Simulation summary

1. LuAs2P (Pm, monoclinic), on the lattice of LaAs2P: PBEsol mean density of states in a window of roughly ±0.2 eV centred on EF 0.101 states/eV per atom
2. Zr3SSeTe4 (P3m1, trigonal), +2% biaxial strain in the (0001) plane: r2SCAN mean density of states in a window of roughly ±0.2 eV centred on EF 0.115 states/eV per atom